First-principles data

Q: What does r2SCAN meta-GGA give for an In atom (bonded to 5 O; 3.86 Å from the defect) at interstitial H (charge -1; as H on metal; nearest metals In at 1.9 Å, In at 2.0 Å, In at 2.8 Å, In at 3.3 Å and In at 3.6 Å) in amorphous In2O3 (remark: not checked against measurements; a learned potential made the glass; usually not the lowest form at this charge; without the cell's charged background, about 0.2 eV higher per unit of positive charge; with the core hole its sign may differ)?
A: The In 1s binding energy shift in the initial-state approximation, relative to the In mean in the pristine film is -0.15 eV and the ΔE_B(In 1s, initial state) with respect to the same site in the defect-free cell is 0.03 eV.

Task: estimate the r2SCAN meta-GGA result for an In atom (bonded to 6 O; 2.70 Å from the defect) at an O vacancy holding two H (charge +2; as one H on metal and a hydroxyl; the missing O was bonded to 2 In and 2 Zn; nearest metals In at 1.9 Å, Zn at 2.1 Å, Zn at 2.2 Å, Ga at 3.1 Å and In at 3.2 Å) in non-crystalline In–Ga–Zn oxide with [In]:[Ga]:[Zn] = 1:1:4 (remark: not checked against measurements; a learned potential made the glass; without the cell's charged background, about 0.2 eV higher per unit of positive charge; with the core hole its sign may differ).
Answer: In 1s binding energy shift in the initial-state approximation, relative to the In mean in the pristine film 0.15 eV and ΔE_B(In 1s, initial state) with respect to the same site in the defect-free cell 0.34 eV

Task: estimate the r2SCAN meta-GGA result for an In atom (bonded to 4 O; 3.28 Å from the defect) at an O vacancy with one H 3.6 Å away (charge -1; as H on metal; the missing O was bonded to 2 In, 1 Ga and 1 Zn; the metals nearest to the vacant site are Zn at 1.8 Å, In at 1.8 Å, Zn at 2.5 Å, In at 2.7 Å and In at 3.5 Å) in non-crystalline In–Ga–Zn oxide with [In]:[Ga]:[Zn] = 4:1:1 (remark: not checked against measurements; a learned potential made the glass; it may ionize in a larger cell; metals trap two of the electrons, and in HSE06 such forms are almost never as stable as charge +1; without the cell's charged background, about 0.2 eV higher per unit of positive charge; with the core hole its sign may differ).
Answer: In 1s binding energy shift in the initial-state approximation, relative to the In mean in the pristine film 0.36 eV and ΔE_B(In 1s, initial state) with respect to the same site in the defect-free cell -0.01 eV

Q: What does r2SCAN meta-GGA give for an In atom (bonded to 5 O; 3.88 Å from the defect) at an O vacancy holding one H (charge +1; as H on metal; the missing O was bonded to 1 In and 2 Zn; nearest metals Zn at 1.9 Å, In at 1.9 Å, Zn at 2.4 Å, In at 3.4 Å and In at 3.5 Å) in amorphous In-Zn mixed oxide with a molar In-to-Zn ratio of 2:1 (remark: not checked against measurements; a learned potential made the glass; without the cell's charged background, about 0.2 eV higher per unit of positive charge; with the core hole its sign may differ)?
A: The In 1s binding energy shift in the initial-state approximation, relative to the In mean in the pristine film is 0.20 eV and the ΔE_B(In 1s, initial state) with respect to the same site in the defect-free cell is 0.02 eV.

Task: estimate the r2SCAN meta-GGA result for an In atom (bonded to 5 O; to 6 O without the defect; 2.57 Å from the defect) at an O vacancy (charge 0; the missing O was bonded to 1 In and 3 Zn; nearest metals Zn at 1.6 Å, Zn at 1.8 Å, Zn at 1.8 Å, In at 2.6 Å and Zn at 3.1 Å) in amorphous In-Zn mixed oxide with a molar In-to-Zn ratio of 1:3 (remark: not checked against measurements; a learned potential made the glass; with the core hole its sign may differ).
Answer: In 1s binding energy shift in the initial-state approximation, relative to the In mean in the pristine film 0.25 eV and ΔE_B(In 1s, initial state) with respect to the same site in the defect-free cell 0.26 eV

Q: What does r2SCAN meta-GGA give for an In atom (bonded to 6 O; 3.98 Å from the defect) at an O vacancy (charge 0; the missing O was bonded to 4 Zn; nearest metals Zn at 1.6 Å, Zn at 1.6 Å, Zn at 1.7 Å, Zn at 2.1 Å and Ga at 3.5 Å) in non-crystalline In–Ga–Zn oxide with [In]:[Ga]:[Zn] = 5:1:6 (remark: not checked against measurements; a learned potential made the glass; with the core hole its sign may differ)?
A: The In 1s binding energy shift in the initial-state approximation, relative to the In mean in the pristine film is -0.47 eV and the ΔE_B(In 1s, initial state) with respect to the same site in the defect-free cell is 0.10 eV.

Q: What does r2SCAN meta-GGA give for an In atom (bonded to 5 O; 3.84 Å from the defect) at interstitial H (charge -1; as H on metal; nearest metals Zn at 1.7 Å, Zn at 1.9 Å, In at 2.3 Å, Ga at 2.4 Å and Zn at 3.1 Å) in amorphous In-Ga-Zn oxide (In:Ga:Zn = 5:1:3) (remark: not checked against measurements; a learned potential made the glass; usually not the lowest form at this charge; without the cell's charged background, about 0.2 eV higher per unit of positive charge; with the core hole its sign may differ)?
A: The In 1s binding energy shift in the initial-state approximation, relative to the In mean in the pristine film is -0.10 eV and the ΔE_B(In 1s, initial state) with respect to the same site in the defect-free cell is 0.20 eV.

Task: estimate the r2SCAN meta-GGA result for an In atom (bonded to 5 O; to 6 O without the defect; 2.34 Å from the defect) at an O vacancy holding one H (charge -1; as H on metal; the missing O was bonded to 4 In; nearest metals In at 2.1 Å, In at 2.2 Å, In at 2.3 Å, In at 2.4 Å and Ga at 2.7 Å) in amorphous In-Ga mixed oxide with a molar In-to-Ga ratio of 2:1 (remark: not checked against measurements; a learned potential made the glass; it may ionize in a larger cell; metals trap two of the electrons, and in HSE06 such forms are almost never as stable as charge +1; without the cell's charged background, about 0.2 eV higher per unit of positive charge; with the core hole its sign may differ).
Answer: In 1s binding energy shift in the initial-state approximation, relative to the In mean in the pristine film 0.58 eV and ΔE_B(In 1s, initial state) with respect to the same site in the defect-free cell 0.51 eV

Q: What does r2SCAN meta-GGA give for an In atom (bonded to 6 O; 3.74 Å from the defect) at interstitial H (charge -1; as a hydroxyl; nearest metals In at 2.6 Å, Zn at 2.6 Å, Zn at 2.6 Å, In at 2.7 Å and In at 2.8 Å) in non-crystalline In–Ga–Zn oxide with [In]:[Ga]:[Zn] = 2:1:2 (remark: not checked against measurements; a learned potential made the glass; it may ionize in a larger cell; metals trap two of the electrons, and in HSE06 such forms are almost never as stable as charge +1; without the cell's charged background, about 0.2 eV higher per unit of positive charge; with the core hole its sign may differ)?
A: The In 1s binding energy shift in the initial-state approximation, relative to the In mean in the pristine film is -0.06 eV and the ΔE_B(In 1s, initial state) with respect to the same site in the defect-free cell is -0.07 eV.

Task: estimate the r2SCAN meta-GGA result for an In atom (bonded to 6 O; 3.99 Å from the defect) at interstitial H (charge -1; as H on metal; nearest metals In at 1.8 Å, In at 1.9 Å, In at 3.0 Å, In at 3.5 Å and Zn at 3.6 Å) in amorphous In-Zn mixed oxide with a molar In-to-Zn ratio of 5:1 (remark: not checked against measurements; a learned potential made the glass; usually not the lowest form at this charge; without the cell's charged background, about 0.2 eV higher per unit of positive charge; with the core hole its sign may differ).
Answer: In 1s binding energy shift in the initial-state approximation, relative to the In mean in the pristine film 0.15 eV and ΔE_B(In 1s, initial state) with respect to the same site in the defect-free cell 0.06 eV

Q: What does r2SCAN meta-GGA give for an In atom (bonded to 6 O; 3.62 Å from the defect) at an O vacancy (charge 0; the missing O was bonded to 3 In and 1 Ga; nearest metals In at 1.5 Å, Ga at 1.8 Å, In at 2.3 Å, In at 2.4 Å and Zn at 3.0 Å) in non-crystalline In–Ga–Zn oxide with [In]:[Ga]:[Zn] = 3:1:2 (remark: not checked against measurements; a learned potential made the glass; it may ionize in a larger cell; with the core hole its sign may differ)?
A: The In 1s binding energy shift in the initial-state approximation, relative to the In mean in the pristine film is 0.16 eV and the ΔE_B(In 1s, initial state) with respect to the same site in the defect-free cell is 0.09 eV.

Q: What does r2SCAN meta-GGA give for an In atom (bonded to 6 O; to 5 O without the defect; 3.14 Å from the defect) at an O vacancy (charge +2; the missing O was bonded to 3 In; nearest metals In at 2.2 Å, In at 2.5 Å, In at 3.1 Å, Ga at 3.5 Å and In at 3.5 Å) in non-crystalline In–Ga–Zn oxide with [In]:[Ga]:[Zn] = 3:1:1 (remark: not checked against measurements; a learned potential made the glass; without the cell's charged background, about 0.2 eV higher per unit of positive charge; with the core hole its sign may differ)?
A: The In 1s binding energy shift in the initial-state approximation, relative to the In mean in the pristine film is 0.42 eV and the ΔE_B(In 1s, initial state) with respect to the same site in the defect-free cell is 0.43 eV.